Task: estimate the CAM-B3LYP result for In5GaP4As2 (P3m1).
Answer: calculated electronic band gap 3.03 eV

Task: estimate the MACE-MPA-0 (machine-learned potential) result for BaSrCa2O2Te2 (P3m1).
Answer: formation energy per atom -2.10 eV/atom

Task: estimate the DFT-HSE06 result for LaAgSeS (P3m1) (remark: without LO-TO splitting).
Answer: highest optical phonon frequency at Γ 296 1/cm

Q: What does PET-MAD-S 1.6+D3(BJ) (machine-learned potential) give for zinc-blende cadmium(II) telluride (remark: doubtful)?
A: The isotropic average of the lattice thermal conductivity tensor at 300 K is 5.040 W/(m·K) and the average lattice thermal conductivity of the isotopically pure crystal at 300 K is 5.149 W/(m·K).
When it is measured, the thermal conductivity is 5.85 W/(m K) (sphalerite, 300 K).

Task: estimate the DFT-HSE06 result for ScZrBi (I4/mmm) (remark: without LO-TO splitting).
Answer: highest optical phonon frequency at Γ 232 1/cm

Task: estimate the SevenNet-l3i5 (machine-learned potential) result for LaNi2In (R-3m).
Answer: isotropic shear modulus μ (Hill approximation) 27.51 GPa, Hill-averaged Young's modulus 74.23 GPa, elastic tensor component C11 134.0 GPa, elastic tensor component C12 82.14 GPa, elastic tensor component C13 48.81 GPa and elastic tensor component C33 120.2 GPa

Task: estimate the PBEsol+D3(BJ) result for ordered Mg0.5Zn0.5Te (P-4m2) (+1.2% uniaxial strain along [001]).
Answer: strain energy per atom 0.426 meV per atom and longitudinal stress in uniaxial tension (+) or compression (−) 0.398 GPa

Task: estimate the DFT-PBEsol result for SrMgZn2Si2 (P-3m1).
Answer: formation energy per atom -0.27 eV/atom

Q: What does DD-r2SCANH give for BaAg2SiSe4 (I222)?
A: The calculated electronic band gap is 1.63 eV.
Measurements on BaAg2SiSe4 (tetragonal, I-42m) find a band gap of 1.83 eV.

Q: What does DFT-HSE06 give for Pd3NiSi2 (P-4m2)?
A: The elastic tensor component C11 is 243.1 GPa, the elastic tensor component C12 is 150.3 GPa, the elastic tensor component C13 is 126.7 GPa, the elastic tensor component C33 is 279.9 GPa and the elastic tensor component C44 is 45.19 GPa.

Task: estimate the DFT-HSE06 result for BaSr2SnN (P4/mmm).
Answer: mean atomic volume 30.5 Å³/atom

Task: estimate the DFT-r2SCAN result for VCrO2 (R-3m) (on the lattice of VMoO2) (remark: doubtful).
Answer: lowest zone-center optical phonon frequency (negative if imaginary) 150.5 1/cm

Q: What does DFT-r2SCAN give for HfCoGa5 (P4/mmm)?
A: The D(E) averaged from about 0.2 eV below to about 0.2 eV above E_F is 0.327 states/eV per atom.

Task: estimate the DFT-r2SCAN result for Cu3AgIn (Cm) (at 10 GPa).
Answer: maximum distance from Cu to its first-shell neighbors 2.946 Å and ΔV/V_0 -6.688 %

Task: estimate the EAM (force field) result for Mo2Ag2Cu (I4mm) (remark: doubtful: it relaxed to a cell whose proportions differ from the given one's by over 8%).
Answer: lowest zone-center optical phonon frequency (negative if imaginary) 71.97 1/cm

Q: What does DFT-PBEsol give for AgCNS (R3m)?
A: The lowest zone-center optical phonon frequency (negative if imaginary) is 67.16 1/cm, the mean high-frequency relative permittivity is 3.804, the direction-averaged n(0) is 1.950 and the birefringence Δn (n_e − n_o) is 0.306.

Task: estimate the DFT (LDA) result for Al4P3Sb (P3m1).
Answer: formation energy per atom -0.43 eV/atom

Q: What does DFT-PBEsol give for CaNi2P2 (I4/mmm)?
A: The mean atomic volume is 13.8 Å³/atom.

Q: What does r2SCAN+D3(BJ) give for ordered Mg1.5Zn0.5SnO4 (R-3m) (remark: doubtful)?
A: The hole effective mass (harmonic mean over directions) is 1.918 m₀.

Task: estimate the DFT-HSE06 result for CsCdTlCl6 (P312) (+1.5% biaxial strain in the (0001) plane).
Answer: calculated direct band gap 3.433 eV

Q: What does vdW-DF-cx give for Ti2CuAl3 (R-3m)?
A: The D(E) averaged from about 0.4 eV below to about 0.4 eV above E_F is 0.859 states/eV per atom, the spin polarization around the Fermi energy is -4.03 % and the maximum local spin moment is 0.201 μ_B.

Q: What does mTASK give for PbGaAlTe4 (P4/nbm)?
A: The calculated electronic band gap is 1.04 eV.

Task: estimate the PET-OMat-S (machine-learned potential) result for HfNiPb (F-43m) (remark: without LO-TO splitting).
Answer: highest optical phonon frequency at Γ 204 1/cm

Q: What does DFT-PBEsol give for NiCu3Ga2 (P-3m1)?
A: The lowest zone-center optical phonon frequency (negative if imaginary) is 57.25 1/cm.